Computed values

crystal & symmetry & functional & bulk modulus [GPa] \\
\hline
Ba4 In1 Sn3 & Pmm2, No. 25 & r²SCAN & 29 \\
Mn5 O12 V1 & C2/m, No. 12 & r2SCAN+U+rVV10 & 78 \\
Ag2MgCr2O8 & Amm2 & r²SCAN & 64 \\
Co1 In1 Ir1 Sc1 & F-43m, No. 216 & r²SCAN & 145 \\